DFT results

| formula | symmetry | system | theory | result |
|---|---|---|---|---|
| 4H-SiC | P63mc, hexagonal | point defect Re_{Si}, 4H polytype, charge +2, spin 1/2, on the quasi-cubic site of Si, about C1 symmetry | PBEsol on HSE06 geometries | total spin population on the C atoms 0.20 electrons; total spin population on the Re atoms 0.60 electrons; total spin population on the Si atoms 0.20 electrons |
| cubic diamond (C) | - | Ge_{C}–N_{C} pair, charge 0, spin 1/2, about Cs symmetry | HSE | total spin population on the C atoms 0.81 electrons; total spin population on the Ge atoms 0.00 electrons; total spin population on the N atoms 0.19 electrons |